{"compound": "orthorhombic AlPdTiAs(100) surface", "space_group": "Pmn2₁", "system": "slab thickness = 3.6 Å", "method": "PET-OMat-S (machine-learned potential)", "surface energy σ [J m-2]": 1.06}
{"compound": "tetragonal Al₂Ru(110) surface", "space_group": "I4/mmm", "system": "slab thickness = 17.7 Å", "method": "PBEsol", "surface energy σ [J m-2]": 1.96}
{"compound": "hcp Ni(101̄0) surface", "system": "slab thickness = 12.9 Å", "experiment": "Ni (Fm-3m): mean surface energy 1.81 J/m² (at the melting point)", "method": "r2SCAN", "remark": "doubtful: it includes the strain energy of another functional's geometry", "surface energy σ [J m-2]": 2.14}
{"compound": "monoclinic Ga₂O₃(100) surface", "system": "slab thickness = 17.7 Å", "method": "RPBE+D3", "remark": "doubtful: it includes the strain energy of another functional's geometry", "surface energy σ [J m-2]": 0.56}
{"compound": "RuNiSi4", "space_group": "P4/mmm", "system": "(101) surface, 6.4 Å film", "method": "PBEsol", "surface energy σ [J m-2]": 1.29}
{"compound": "CuPt-ordered Ga₀.₅Al₀.₅As(112̄0) surface", "system": "slab thickness = 10.1 Å", "method": "PBE", "surface energy σ [J m-2]": 0.64}
{"compound": "orthorhombic NiTiGe₂(100) surface", "space_group": "Pmn2₁", "system": "slab thickness = 3.9 Å", "method": "PBEsol", "surface energy σ [J m-2]": 1.27}
{"compound": "Zr3WRu2Si3", "space_group": "Amm2", "system": "(010) surface, 17.8 Å film", "method": "r2SCAN", "remark": "doubtful: it includes the strain energy of another functional's geometry", "surface energy σ [J m-2]": 2.63}
{"compound": "orthorhombic Si₃CSn₂(100) surface", "space_group": "Imm2", "system": "slab thickness = 11.2 Å", "method": "PET-OMat-S (machine-learned potential)", "surface energy σ [J m-2]": 0.51}
{"compound": "hexagonal close-packed Pd(0001) surface", "system": "slab thickness = 6.8 Å", "experiment": "Pd (fcc, Fm-3m): mean surface energy 2.1 J/m²", "method": "r2SCAN", "remark": "doubtful: it includes the strain energy of another functional's geometry", "surface energy σ [J m-2]": 1.40}
{"compound": "LiFeP", "space_group": "P4/nmm", "system": "(100) surface, 5.5 Å film", "method": "WC", "remark": "doubtful: it includes the strain energy of another functional's geometry", "surface energy σ [J m-2]": 1.84}
{"compound": "B2 CsCl(110) surface", "system": "slab thickness = 8.4 Å", "method": "PET-OMAD-S (machine-learned potential)", "surface energy σ [J m-2]": 0.16}
{"compound": "wurtzite GaN", "space_group": "P63mc", "system": "(10-10) surface, 5.6 Å film", "method": "PBE", "surface energy σ [J m-2]": 1.40}
{"compound": "tetragonal PaC₂(001) surface", "space_group": "I4/mmm", "system": "slab thickness = 6.1 Å", "method": "r²SCAN+SOC", "remark": "doubtful: it includes the strain energy of another functional's geometry", "surface energy σ [J m-2]": 1.74}
{"compound": "orthorhombic ordered In₀.₅Ga₀.₅N(100) surface", "space_group": "Pmn2₁", "system": "slab thickness = 10.2 Å", "method": "PET-OMat-S+D3(BJ) (machine-learned potential)", "surface energy σ [J m-2]": 1.59}
{"compound": "trigonal ZnCoOS(112̄0) surface", "space_group": "P3m1", "system": "slab thickness = 3.4 Å", "method": "LDA", "remark": "doubtful: it includes the strain energy of another functional's geometry", "surface energy σ [J m-2]": 0.56}
{"compound": "rhombohedral ordered Ga₀.₅Al₀.₅P(112̄0) surface", "space_group": "R3m", "system": "slab thickness = 7.8 Å", "method": "PBE", "surface energy σ [J m-2]": 0.81}
{"compound": "orthorhombic CoMn₂O₃(001) surface", "space_group": "Immm", "system": "slab thickness = 17.8 Å", "method": "rigid-ion Morse (force field)", "surface energy σ [J m-2]": 1.71}
{"compound": "orthorhombic ordered W₀.₅Mo₀.₅N(100) surface", "space_group": "Imm2", "system": "slab thickness = 4.3 Å", "method": "rev-vdW-DF2", "remark": "doubtful: it includes the strain energy of another functional's geometry", "surface energy σ [J m-2]": 2.42}
{"compound": "NaBiSSe", "space_group": "R3m", "system": "(11-20) surface, 6.1 Å film", "method": "r²SCAN+D4", "remark": "doubtful: it includes the strain energy of another functional's geometry", "surface energy σ [J m-2]": 0.72}
{"compound": "ZrNbN2", "space_group": "P-6m2", "system": "(11-20) surface, 9.2 Å film", "method": "MACE-MPA-0 (machine-learned potential)", "surface energy σ [J m-2]": 2.01}
{"compound": "trigonal ordered In₀.₅Ga₀.₅Sb(112̄0) surface", "space_group": "P3m1", "system": "slab thickness = 4.5 Å", "method": "LDA", "remark": "doubtful: it includes the strain energy of another functional's geometry", "surface energy σ [J m-2]": 0.46}
{"compound": "YSc2InN4", "space_group": "I4/mmm", "system": "(100) surface, 4.6 Å film", "method": "PET-OMAD-S (machine-learned potential)", "surface energy σ [J m-2]": 0.96}
{"compound": "tetragonal CaGeN₂(110) surface", "space_group": "I4̄2d", "system": "slab thickness = 7.7 Å", "method": "PBEsol+D3(BJ)", "remark": "doubtful: it includes the strain energy of another functional's geometry", "surface energy σ [J m-2]": 1.85}